First-principles data

Si(110), with one H on each top Si atom, reaction SnCl4 → SnCl3* + Cl* (opening one of the surface's Si-Si bonds), 1.25 nm² cell
functional: r2SCAN+rVV10
newly formed Sn-Si bond length in the product: 2.61 Å
newly formed Cl-Si bond length in the product: 2.09 Å

α-Sb2Te3, point defect Cr_i
functional: DD-RSH-CAM
remark: an unsure finite-size correction; a lower state may be missing; spin-orbit coupling matters here, and is left out; less sure for a partly filled d or f shell; a charge may not be stable; this method missed its lab check
double donor level (2+/+) above Ev: 0.14 eV
double donor level (2+/+) below Ec: 0.14 eV

an isolated pair of neutral He and Sn atoms, lowest electronic state found, head-on collision, by centre-of-mass energy
functional: scalar-relativistic PBE0
remark: not checked against measurements
minimum interatomic separation R_min in a collision at 1000 eV: 0.2831 Å
minimum interatomic separation R_min in a collision at 3000 eV: 0.1605 Å

a-HfO2 (6.7 OH/nm²), H2O adsorbed on a full inhibitor layer of hexamethyldisilazane (bound by SiMe3(NHSiMe3) + H* → SiC3H9* + SiC3H11N; 2.5 per nm²), cell footprint 1.19 nm²
functional: rev-vdW-DF2//r2SCAN+rVV10
remark: r2SCAN+rVV10 missed its lab check on layers' densities and losses; one patch of a glass that a learned potential made
E_ads of the molecule (negative = bound): -0.85 eV

reaction H2* + O* → OH* + H* on Si-terminated hexagonal MoSi2(10-11)
functional: r2SCAN+rVV10//rev-vdW-DF2
remark: the same calculation in rev-vdW-DF2 missed its lab check
activation energy relative to the separately adsorbed reactants: 0.71 eV

gaseous CuHCl, name: chlorohydridocopper
functional: r2SCAN-D4//ωB97X-D3(BJ)
remark: not checked against measurements; the double hybrid and the other functionals disagree
E(neutral) − E(anion) with both at the neutral equilibrium geometry: 3.45 eV
AEA: 3.42 eV
vertical detachment energy of the anion: 3.49 eV

a 4-atom In cluster on monolayer h-BN, lowest form found, unreacted with the surface
functional: rev-vdW-DF2
remark: the same calculation in r2SCAN+rVV10 missed its lab check
energy released per atom when isolated adatoms aggregate into the cluster (positive if exothermic): 1.08 eV
E_detach (one atom to an isolated adatom): 1.81 eV
cluster binding energy per atom with respect to atoms in vacuum (> 0 if bound): 1.37 eV
energy to split into supported clusters of 2 and 2 atoms: 1.84 eV

bare tungsten(110), full inhibitor layer of benzotriazole (bound by benzotriazole → C6H5N3*), 1.48 nm² supercell, coverage of 2.0 molecules/nm²
functional: rev-vdW-DF2//r2SCAN+rVV10
remark: r2SCAN+rVV10 missed its lab check on layers' densities and losses; sensitive to the site
mean energy of reaction per molecule: -5.22 eV
ΔE_rxn for re-adsorbing the most weakly bound molecule: -4.48 eV

Ru(0001) (one adatom), reaction Ru* + 3 Hacac(g) → Ru(acac)3(g) + 1.5 H2(g) at the added Ru atom (originally bonded to 3 Ru), simulation cell with a 1.57 nm² cross-section parallel to the surface
functional: RPBE//r2SCAN+rVV10
remark: not checked against measurements; its electronic state is in doubt
overall reaction energy per removed atom: 0.03 eV

acid attack by H3O⁺ on the phosphosilicate glass (PSG) model cluster PO(OH)2-OSi(OH)3 in water with hydrolysis of the P–O bond, 3 extra explicit H2O, [etchant] = 1 M, associative pathway
functional: r2SCAN-D4/SMD//B3LYP-D4
remark: this method missed its lab check; probably too high, as the hydronium must stay beside the bond
reactant-complex free energy at 25 °C, referenced to the free reactants: 3.8 kJ mol⁻¹
G(adduct intermediate) − G(separated reactants) at 25 °C: 104.1 kJ mol⁻¹
ΔG(separated reactants → TS2) for P–O bond cleavage with 2 transfers of H at 25 °C: 111.5 kJ mol⁻¹
Gibbs energy ΔG of the post-reactive complex relative to the reactants at infinite separation (25 °C): 8.0 kJ mol⁻¹

zinc blende ZnO with Sc on 4.17% of the cation sites and compensating vacancies on 2.08% of the cation sites, stress-free, one quasi-random Zn45Sc2O48 cell
functional: PBEsol
cell parameter a: 4.559 Å

the reaction Nb(N(CH3)2)5* + H* → Nb(N(CH3)2)4* + HN(CH3)2* on Si-terminated NbSi2(10-12)
functional: RPBE//rev-vdW-DF2
remark: this method puts whole depositions too far uphill
reaction energy relative to isolated adsorbed species, without coadsorbate interactions: -1.13 eV

hydroxylated m-ZrO2(-111) with 4.5 bridging OH/nm², Mo(CO)6 adsorbed, cell footprint 1.33 nm²
functional: HSE06-D3(BJ)//r2SCAN+rVV10
remark: not checked against measurements
E_ads of the molecule (negative = bound): -0.83 eV

amorphous Si3N4 with surface densities of 4.3 NH2 and 4.3 NH per nm², reaction [C5H7O2]* + Mo(NMe2)4 → NMe2* + [C5H7O2]Mo(NMe2)3 (Mo(NMe2)4 = tetrakis(dimethylamido)molybdenum) at a full inhibitor layer of acetylacetone (enol) (bound by Hacac + NH2* → C5H7O2* + NH3; 3.4 per nm²), less one molecule per cell,, A = 1.16 nm², P = 10 Pa
functional: transition-state theory on optB88-vdW//r2SCAN+rVV10
remark: not checked against measurements; from a constrained structure, not a true saddle; its edge-sharing tetrahedra may be unusually reactive; one patch of a glass that a learned potential made; the slab has a lower form; with estimated vibrations
log10 of the rate constant from the adsorbed state in s⁻¹ at 250 °C: -26.8

InAs (P63mc), slip by 1/3[2-1-10] on (0001), in the shuffle set
functional: PBEsol on r2SCAN geometries
remark: not checked against measurements
γus (normal relaxation only): 746 mJ/m²

SiH4 on hydroxylated anatase TiO2(001) with 4.7 terminal OH per nm², associative (non-dissociative) adsorption at 0.78 nm⁻²
functional: RPBE-D3//r2SCAN+rVV10
remark: not checked against measurements; the real surface's reconstruction is left out
adsorption energy (negative if bound): -0.32 eV

a-InGaZnO4 model prepared by cooling at 270 K/ps, O atom (of a hydroxyl; neighbours Zn at 2.07 Å (which has 4 O), In at 2.17 Å (6 O), In at 2.29 Å (6 O); H at 0.991 Å; 0.99 Å from the defect) at interstitial H (charge -1; as a hydroxyl; nearest metals In at 2.5 Å, In at 2.5 Å, In at 2.8 Å, Zn at 2.8 Å and In at 3.0 Å)
functional: r2SCAN ΔSCF
remark: a learned potential made the glass; metals trap two of the electrons, and in HSE06 such forms are almost never as stable as charge +1; without the cell's charged background, about 0.2 eV higher per unit of positive charge
XPS chemical shift ΔEb of the O 1s level relative to its mean in the defect-free film: 1.22 eV

gas-phase reaction ZnH(iPr) → Zn + C3H8
functional: ωB97M(2)//PBE0-D3(BJ)
remark: not checked against measurements
reaction enthalpy at 298 K: -52.4 kJ mol⁻¹

AlH3(N(CH3)3) adsorbed on Al/Ni-terminated NiAl(110) precovered with 1.2 iPr-amd per nm², 1.64 nm² cell, iPr-amd: N,N'-diisopropylacetamidinate
functional: RPBE//rev-vdW-DF2
remark: the same calculation in rev-vdW-DF2 missed its lab check on clean surfaces
adsorption energy E_ads (negative = bound): -0.30 eV

one La atom dissolved in the fluorosilicate dielectric (SiOF) with 7% F, ground-state site in each structural model, averaged over models
functional: PBEsol on r2SCAN geometries
remark: not checked against measurements; the glass is a bond-switching model
transition level (3+/+) above Ev: 1.95 eV
donor level (+/0) above Ev: 4.88 eV

aqueous-phase [Al(C4H4O4)(H2O)5]+, octahedral, singlet, ligand bound by 1 carboxyl O; ligand, in any protonation state: succinate
functional: ωB97M-V/SMD//B3LYP-D4 with no outer waters
ε_HOMO: -10.064 eV
ε_LUMO (orbital may be diffuse): 0.438 eV
continuum solvation energy: -469.8 kJ mol⁻¹
electric dipole moment μ (centre-of-mass origin): 21.65 D

the aqueous cleavage of the Si-F bond of SiH3-F by water (helped by HF), 3 further explicit waters, etchant at 1 mol/L, associative path
functional: PBE0-D3(BJ)/SMD//B3LYP-D4
remark: this method missed its lab check; no saddle was found, so a constrained structure stands in for it
G(TS1) − G(separated reactants) for Si–O formation at 25 °C: 27.3 kJ mol⁻¹

amorphous multicomponent oxide with In, Ga and Zn cations in a mole ratio of 3:1:2, Zn atom (bonded to 4 O; 3.41 Å from the defect) at an O vacancy holding one H (charge +1; as H on metal; the missing O was bonded to 1 In and 3 Zn; nearest metals Zn at 2.0 Å, In at 2.1 Å, Zn at 2.4 Å, Zn at 2.5 Å and Zn at 3.4 Å)
functional: r2SCAN
remark: such values missed their lab check; a learned potential made the glass
zinc-67 quadrupolar coupling C_Q: 25.9 MHz
ηQ: 0.29

post-reaction complex of the ligand exchange Ti(CH3)Cl3 + AlH3 → TiHCl3 + AlH2(CH3) in the gas phase, multiplicity: singlet
functional: PBE0-D3(BJ)//ωB97X-D3(BJ)
remark: not checked against measurements
relative enthalpy at 298 K (vs. separated reactants): -101.3 kJ mol⁻¹

wurtzite GaN, point defect Ti_i, charge +2, spin 1, about C3v symmetry, nucleus: Ga with 4 N at 1.90 to 2.03 Å and 1 Ti at 2.65 Å, 2.65 Å from the atom with the most spin, mean of 3 alike
functional: r2SCAN on HSE06 geometries
remark: the sign means little, as η is near 1
e²qQ/h for ⁶⁹Ga: 27.7 MHz

orthorhombic antipolar Hf0.5Zr0.5O2 (space group No. 61, Pbca) containing yttrium on 6.25% of its cation sites and charge-balancing oxygen vacancies on 1.56% of its O sites, epitaxially strained to the (001) plane of the polar phase at +1% biaxial strain, in its own lowest-energy orientation, single Hf15Zr15Y2O63 SQS
functional: r2SCAN+rVV10
crystal volume per cation-sublattice site: 33.89 Å³
mean of the two in-plane normal stresses (positive in tension): 2.9 GPa

4H-SiC, nearest-neighbor H_i–N_C pair, quasi-cubic C site, spin moment 0 μB in charge state +2 and 1 μB in charge state +1
functional: HSE06
remark: it has rearranged away from the named sites; one charge is never the lowest (negative U); the pair isn't bound at some charges
double donor level (2+/+) above Ev: 1.95 eV
double donor level (2+/+) below Ec: 1.20 eV

aqueous cleavage of the Si-N bond of Si(NHSiH3)2F-NHSiH3 (a cluster model of silicon nitride) by water (helped by NH4⁺), 3 extra explicit H2O, [etchant] = 1 M, associative alternative to the lowest pathway found
functional: PBE0-D3(BJ)/SMD//B3LYP-D4
remark: this method missed its lab check; ωB97M-V's Si-N barriers are far below those from measured etch rates
maximum Gibbs energy rise from the reactants or any minimum to a later transition state at 25 °C: 68.4 kJ mol⁻¹

an O vacancy in amorphous In-Ga oxide (In:Ga = 2:1), 180-atom sample no. 8
functional: DD-PBE0 + transition-state theory with r2SCAN prefactors
remark: a learned potential made the glass; not checked against measurements; the highest saddle's energy is only estimated
log D (base 10, D in cm²/s) for the +2 charge state at 100 °C: -17.7
log D (base 10, D in cm²/s) for the +2 charge state at 200 °C: -14.2
log D (base 10, D in cm²/s) for the +2 charge state at 300 °C: -12.0
log D (base 10, D in cm²/s) for the +2 charge state at 400 °C: -10.5

second TS in the aqueous Ta-O bond-breaking reaction between HBr and the TaO(OH)2-OTaO(OH)2 cluster model of Ta2O5, 3 further explicit waters, etchant at 1 mol/L, its parts already together, a path on which the metal first binds the new group; at this point: Ta-O breaks
functional: ωB97M-V/SMD//B3LYP-D4
WBI of the Ta–O bond to the leaving group: 0.05
IAO partial charge of the central Ta: 1.82 e
IAO partial charge of the leaving oxygen atom: -0.81 e

initially bare Ir(100), after adsorbing 27.2 H per nm², 1.18 nm² cell
functional: r2SCAN+rVV10
remark: from a provisional projection
initial mean ICOHP of intact Ir–Ir backbonds, surface Ir later bonded to 4 added H: -1.62 eV
average back-bond ICOHP to Ir after surface modification (unbroken bonds, surface Ir with 4 added H): -1.25 eV

wurtzite-type Al0.75Sc0.25N with gallium substituted on 8.33% of the cation sites, (0001) film, -1% epitaxial strain, one Al32Sc12Ga4N48 SQS supercell
functional: PBEsol
remark: not checked against measurements
static dielectric constant perpendicular to c at fixed strain: 9.63
static dielectric tensor component ε33 at fixed strain: 12.16